First-principles data

With binary-encounter-Bethe (BEB) theory on Hartree-Fock orbitals with an ωB97M-V threshold, we obtain for gaseous InMe3(CO) (name: carbonyltrimethylindium) (remark: not checked against measurements) a total electron-impact ionization cross section at 70 eV of 16.1 Å², a total electron-impact ionization cross section at 100 eV of 15.7 Å², a total electron-impact ionization cross section at 200 eV of 12.7 Å², a total electron-impact ionization cross section at 500 eV of 7.67 Å² and a total electron-impact ionization cross section at 1000 eV of 4.71 Å².
Calculations on gaseous RuI2(CO)3 (name: tricarbonyldiiodoruthenium) with binary-encounter-Bethe (BEB) theory on Hartree-Fock orbitals with an ωB97M-V threshold (remark: not checked against measurements; its ionization threshold is unsure; Hartree-Fock's electronic state may differ from DFT's) yield a total electron-impact ionization cross section at 70 eV of 21.4 Å², a total electron-impact ionization cross section at 100 eV of 20.7 Å², a total electron-impact ionization cross section at 200 eV of 16.5 Å², a total electron-impact ionization cross section at 500 eV of 9.76 Å² and a total electron-impact ionization cross section at 1000 eV of 5.95 Å².
Calculations on gaseous SnCl3(acac) (name: (acetylacetonato)trichlorotin) with binary-encounter-Bethe (BEB) theory on Hartree-Fock orbitals with an ωB97M-V threshold (remark: not checked against measurements) yield a total electron-impact ionization cross section at 70 eV of 24.8 Å², a total electron-impact ionization cross section at 100 eV of 24.3 Å², a total electron-impact ionization cross section at 200 eV of 19.5 Å², a total electron-impact ionization cross section at 500 eV of 11.5 Å² and a total electron-impact ionization cross section at 1000 eV of 6.98 Å².
With binary-encounter-Bethe (BEB) theory on Hartree-Fock orbitals with an ωB97M-V threshold, we obtain for gaseous CCl (name: chloromethylidyne radical) (remark: not checked against measurements) a total electron-impact ionization cross section at 70 eV of 4.89 Å², a total electron-impact ionization cross section at 100 eV of 4.74 Å², a total electron-impact ionization cross section at 200 eV of 3.71 Å², a total electron-impact ionization cross section at 500 eV of 2.15 Å² and a total electron-impact ionization cross section at 1000 eV of 1.30 Å².
Calculations on gaseous ZnMePh (name: methyl(phenyl)zinc) with binary-encounter-Bethe (BEB) theory on Hartree-Fock orbitals with an ωB97M-V threshold (remark: not checked against measurements) yield a total electron-impact ionization cross section at 70 eV of 18.4 Å², a total electron-impact ionization cross section at 100 eV of 18.0 Å², a total electron-impact ionization cross section at 200 eV of 14.5 Å², a total electron-impact ionization cross section at 500 eV of 8.78 Å² and a total electron-impact ionization cross section at 1000 eV of 5.44 Å².
Calculations on gaseous GeCl2(NHMe2) (name: dichloro(dimethylamine)germanium) with binary-encounter-Bethe (BEB) theory on Hartree-Fock orbitals with an ωB97M-V threshold (remark: not checked against measurements) yield a total electron-impact ionization cross section at 70 eV of 17.4 Å², a total electron-impact ionization cross section at 100 eV of 16.7 Å², a total electron-impact ionization cross section at 200 eV of 13.0 Å², a total electron-impact ionization cross section at 500 eV of 7.46 Å² and a total electron-impact ionization cross section at 1000 eV of 4.48 Å².
Calculations on gaseous SeS (name: selenium monosulfide) with binary-encounter-Bethe (BEB) theory on Hartree-Fock orbitals with an ωB97M-V threshold (remark: not checked against measurements) yield a total electron-impact ionization cross section at 70 eV of 7.74 Å², a total electron-impact ionization cross section at 100 eV of 7.13 Å², a total electron-impact ionization cross section at 200 eV of 5.23 Å², a total electron-impact ionization cross section at 500 eV of 2.89 Å² and a total electron-impact ionization cross section at 1000 eV of 1.70 Å².
Calculations on gaseous SiF(NHMe) (name: fluoro(methylamido)silicon) with binary-encounter-Bethe (BEB) theory on Hartree-Fock orbitals with an ωB97M-V threshold (remark: not checked against measurements) yield a total electron-impact ionization cross section at 70 eV of 8.70 Å², a total electron-impact ionization cross section at 100 eV of 8.59 Å², a total electron-impact ionization cross section at 200 eV of 6.98 Å², a total electron-impact ionization cross section at 500 eV of 4.19 Å² and a total electron-impact ionization cross section at 1000 eV of 2.56 Å².
With binary-encounter-Bethe (BEB) theory on Hartree-Fock orbitals with an ωB97M-V threshold, we obtain for gaseous W(tBu)Cl5 (name: (tert-butyl)pentachlorotungsten) (remark: not checked against measurements; Hartree-Fock's electronic state may differ from DFT's) a total electron-impact ionization cross section at 70 eV of 29.1 Å², a total electron-impact ionization cross section at 100 eV of 28.2 Å², a total electron-impact ionization cross section at 200 eV of 22.3 Å², a total electron-impact ionization cross section at 500 eV of 13.0 Å² and a total electron-impact ionization cross section at 1000 eV of 7.82 Å².
Calculations on gaseous GeH2(SiH3) (name: dihydrido(silyl)germanium) with binary-encounter-Bethe (BEB) theory on Hartree-Fock orbitals with an ωB97M-V threshold (remark: not checked against measurements) yield a total electron-impact ionization cross section at 70 eV of 8.92 Å², a total electron-impact ionization cross section at 100 eV of 8.16 Å², a total electron-impact ionization cross section at 200 eV of 5.91 Å², a total electron-impact ionization cross section at 500 eV of 3.23 Å² and a total electron-impact ionization cross section at 1000 eV of 1.90 Å².
Calculations on gaseous In(SH)3 (name: tris(sulfanyl)indium) with binary-encounter-Bethe (BEB) theory on Hartree-Fock orbitals with an ωB97M-V threshold (remark: not checked against measurements) yield a total electron-impact ionization cross section at 70 eV of 15.4 Å², a total electron-impact ionization cross section at 100 eV of 14.5 Å², a total electron-impact ionization cross section at 200 eV of 11.2 Å², a total electron-impact ionization cross section at 500 eV of 6.49 Å² and a total electron-impact ionization cross section at 1000 eV of 3.93 Å².
Calculations on gaseous MoH(CO)3 (name: tricarbonylhydridomolybdenum) with binary-encounter-Bethe (BEB) theory on Hartree-Fock orbitals with an ωB97M-V threshold (remark: not checked against measurements; Hartree-Fock's electronic state may differ from DFT's) yield a total electron-impact ionization cross section at 70 eV of 13.0 Å², a total electron-impact ionization cross section at 100 eV of 13.1 Å², a total electron-impact ionization cross section at 200 eV of 10.9 Å², a total electron-impact ionization cross section at 500 eV of 6.72 Å² and a total electron-impact ionization cross section at 1000 eV of 4.16 Å².
With binary-encounter-Bethe (BEB) theory on Hartree-Fock orbitals with an ωB97M-V threshold, we obtain for gaseous GaHI (name: hydridoiodogallium) (remark: not checked against measurements) a total electron-impact ionization cross section at 70 eV of 8.95 Å², a total electron-impact ionization cross section at 100 eV of 8.24 Å², a total electron-impact ionization cross section at 200 eV of 6.16 Å², a total electron-impact ionization cross section at 500 eV of 3.59 Å² and a total electron-impact ionization cross section at 1000 eV of 2.21 Å².
Calculations on gaseous Pt(PF3)4 (name: tetrakis(trifluorophosphine)platinum) with binary-encounter-Bethe (BEB) theory on Hartree-Fock orbitals with an ωB97M-V threshold (remark: not checked against measurements; Hartree-Fock's electronic state may differ from DFT's) yield a total electron-impact ionization cross section at 70 eV of 22.6 Å², a total electron-impact ionization cross section at 100 eV of 24.2 Å², a total electron-impact ionization cross section at 200 eV of 22.1 Å², a total electron-impact ionization cross section at 500 eV of 14.5 Å² and a total electron-impact ionization cross section at 1000 eV of 9.23 Å².
Calculations on gaseous SiClI2 (name: chlorodiiodosilyl radical) with binary-encounter-Bethe (BEB) theory on Hartree-Fock orbitals with an ωB97M-V threshold (remark: not checked against measurements) yield a total electron-impact ionization cross section at 70 eV of 15.9 Å², a total electron-impact ionization cross section at 100 eV of 14.7 Å², a total electron-impact ionization cross section at 200 eV of 10.7 Å², a total electron-impact ionization cross section at 500 eV of 5.91 Å² and a total electron-impact ionization cross section at 1000 eV of 3.49 Å².
Calculations on gaseous Ga(NHMe) (name: (methylamido)gallium) with binary-encounter-Bethe (BEB) theory on Hartree-Fock orbitals with an ωB97M-V threshold (remark: not checked against measurements) yield a total electron-impact ionization cross section at 70 eV of 8.65 Å², a total electron-impact ionization cross section at 100 eV of 8.37 Å², a total electron-impact ionization cross section at 200 eV of 6.72 Å², a total electron-impact ionization cross section at 500 eV of 4.12 Å² and a total electron-impact ionization cross section at 1000 eV of 2.58 Å².